Computed values

At the HSE06 level, rhombohedral Ge4S7Sb2 in R-3m, rhombohedral (-1% uniaxial deformation along [1-100]) shows a calculated VBM–CBM gap of 0.6 eV. At the optB86b-vdW level, V3Cr5 in P4/mmm (+2% biaxial strain in the (110) plane, other dimensions held) shows a calculated VBM–CBM gap of 0.0 eV. At the vdW-DF-cx level, monoclinic FeI4Li in P2/m, monoclinic (without spin polarization) shows a calculated VBM–CBM gap of 0.0 eV. According to TPSSh, triclinic AsCd2GeP3Si in P1, triclinic has a calculated VBM–CBM gap of 1.8 eV.